Simulation summary

CoNi2CuAl4 (Pmmm) by SevenNet-l3i5 (machine-learned potential) (remark: without LO-TO splitting) → top zone-centre optical mode 350 1/cm
K3RbBeP2 (R3m) by DFT (r2SCAN) → mass density 1.957 g/cc, mean nearest-neighbour (NN) spacing 2.745 angstrom, unit-cell edge length a 5.663 angstrom, c-axis length 25.09 angstrom, Rb–neighbour distance averaged over the 4 closest atoms 3.411 angstrom, K–neighbour distance averaged over the 4 closest atoms 3.404 angstrom